First-principles data

According to a search for surface states (r2SCAN), GaInN2 [Pmc21] (remark: may differ on a face or cut of like energy) has a calculated band gap of the surface at the semilocal level of 0.86 eV.

According to a search for surface states (r2SCAN+rVV10), SnZnAg2TeS3 [Cm] (remark: may differ on a face or cut of like energy; a learned potential puts a cut that couldn't be used 0.09 J/m² lower; a narrow gap among heavy atoms, without spin-orbit coupling) has a calculated band gap of the surface at the semilocal level of 0.00 eV.

At the a search for surface states (r2SCAN) level, Zr4CaO9 [C2/m] (remark: may differ on a face or cut of like energy; a learned potential puts a cut that couldn't be used 0.14 J/m² lower; the crystal distorts in a learned potential) shows a calculated band gap of the surface at the semilocal level of 2.19 eV.

At the a search for surface states (r2SCAN, from the crystal's gap and with no slab) level, Ag2BaGeTe4 [I222] (remark: with no slab calculated) shows a calculated band gap of the surface at the semilocal level of 0.00 eV.

According to a search for surface states (r2SCAN), CdGeN2 [Pna21] (remark: may differ on a face or cut of like energy) has a calculated band gap of the surface at the semilocal level of 0.88 eV.

At the a search for surface states (r2SCAN, from the crystal's gap and with no slab) level, GaY2P [Cmcm] (remark: with no slab calculated) shows a calculated band gap of the surface at the semilocal level of 0.00 eV.

At the a search for surface states (r2SCAN+rVV10) level, HgCdSeS [R3m] (remark: may differ on a face or cut of like energy; a narrow gap among heavy atoms, without spin-orbit coupling) shows a calculated band gap of the surface at the semilocal level of 0.17 eV.

According to a search for surface states (r2SCAN), AlIn3N4 [Cm] (remark: may differ on a face or cut of like energy) has a calculated band gap of the surface at the semilocal level of 0.52 eV.

According to a search for surface states (r2SCAN), AlGeTe3 [R-3] has a calculated band gap of the surface at the semilocal level of 1.51 eV.

At the a search for surface states (r2SCAN, from the crystal's gap and with no slab) level, InHgCuTe3 [C2221] (remark: with no slab calculated) shows a calculated band gap of the surface at the semilocal level of 0.00 eV.

At the a search for surface states (r2SCAN) level, Zn2CuCa2P3 [P63/mmc] shows a calculated band gap of the surface at the semilocal level of 0.43 eV.

At the a search for surface states (r2SCAN+rVV10) level, Ag2ZnSnS4 [I-42m] shows a calculated band gap of the surface at the semilocal level of 0.65 eV.

At the a search for surface states (r2SCAN) level, cadmium cyanamide [R-3m] shows a calculated band gap of the surface at the semilocal level of 2.13 eV.

At the a search for surface states (r2SCAN) level, cubic PTO (remark: the crystal distorts in a learned potential) shows a calculated band gap of the surface at the semilocal level of 1.89 eV.

At the a search for surface states (r2SCAN) level, Cd2GaPN4 [I-4] (remark: may differ on a face or cut of like energy) shows a calculated band gap of the surface at the semilocal level of 1.08 eV.

According to a search for surface states (r2SCAN), calcite-type indium borate has a calculated band gap of the surface at the semilocal level of 2.87 eV.